DFT results

* Rh self-diffusion along the coincidence interface of Rh(111) with Ta-terminated WC-type TaN(0001), surface cell ratio 16:13, misorientation 13.9°, ε1 = 1.5% and ε2 = 1.5% in TaN: DFT (PBEsol) (remark: the same calculation in r2SCAN missed its lab check; an idealized interface) v_Rh migration energy, [-101] direction 1.59 eV, v_Rh migration energy, [1-21] direction 1.59 eV, rhodium self-interstitial migration barrier, [-101] direction 1.25 eV, rhodium self-interstitial migration barrier, [1-21] direction 1.25 eV
* CuScSi in Pnma, relaxed using the r2SCAN functional, b the shortest axis and c the longest: DFT (PBEsol) ρ₀λ product along a (constant mean free path approximation) 46.8 ×10⁻¹⁶ Ω m², ρ₀λ product along b (constant mean free path approximation) 25.8 ×10⁻¹⁶ Ω m², product of bulk resistivity and electron mean free path for current along c, with constant mean free path 24.9 ×10⁻¹⁶ Ω m², ρ0λ from the directionally averaged conductivity in the constant-mean-free-path approximation 29.9 ×10⁻¹⁶ Ω m²
* one chlorine atom introduced into the amorphous Ta2N structure, in one cell, at the highest saddle of the easiest endless path, with nearby atoms Ta 2.34, Ta 2.38, Ta 2.46, Ta 2.48, Ta 2.57, N 2.68, Ta 2.77, Ta 2.89 Å away, without zero-point energy: PBEsol on rescaled r2SCAN geometries (remark: not checked against measurements; for H in metallic glasses such barriers are mostly above the measured ones; a learned potential made the glass) permeation activation energy EP per atom with respect to Cl2 gas 2.83 eV
* silicon (Si), chromium interstitial defect, net magnetization 5 μB (q = +1), 4 μB (q = 0): HSE06 hybrid DFT (remark: one charge would lose its carrier to a band; depends on the cell's size; such energies were too low in their lab check) Eem^vert (h⁺ capture, initial q = 0) 1.13 eV
* the gas-phase dissociative ionization e⁻ + CoCp2 → CoCp⁺ + Cp + 2 e⁻: PBE0-D3(BJ)//ωB97X-D3(BJ) (remark: not checked against measurements; a ground state's spin is unsure) thermodynamic energy threshold E_thr at 0 K 10.16 eV
* Si–O bond-breaking reaction of water with Si(OH)3-OSiH3 (a cluster mimicking SiO2) promoted by aqueous ethane-1,2-diamine, 3 additional explicit waters, etchant concentration 1 mol/L, associative mechanism, alternative to the lowest-energy path located: PBE0-D3(BJ)/SMD//B3LYP-D4 (remark: this method missed its lab check) Δ‡G at 25 °C (greatest increase from the reactants or any preceding local minimum) 57.7 kJ mol⁻¹
* amorphous indium zinc oxide with an atomic In:Zn ratio of 1:3, O atom (neighbours Zn at 1.95 Å (which has 4 O), Zn at 2.13 Å (4 O), In at 2.18 Å (5 O), In at 2.30 Å (6 O); 2.21 Å from the defect) at an O vacancy (charge +2; the missing O was bonded to 1 In and 4 Zn; nearest metals Zn at 2.0 Å, Zn at 2.0 Å, In at 2.3 Å, Zn at 2.8 Å and Zn at 2.9 Å): HSE06 on r2SCAN geometries (remark: such values missed their lab check; a learned potential made the glass) ¹⁷O NMR quadrupolar coupling parameter C_Q 2.68 MHz, electric field gradient asymmetry parameter 0.58
* Ge3LaTi in P6_3/mmc, crystal structure from r2SCAN: r2SCAN + Boltzmann transport with a constant mean free path (remark: not checked against measurements) three-axis average of the transverse orbital MR at a field-mean free path product of 100 T nm 2.3 %, three-axis average of the transverse orbital MR at a field-mean free path product of 1000 T nm 42 %, three-axis-averaged longitudinal orbital magnetoresistance at Bλ = 100 T·nm 1.4 %, three-axis-averaged longitudinal orbital magnetoresistance at Bλ = 1000 T·nm 20 %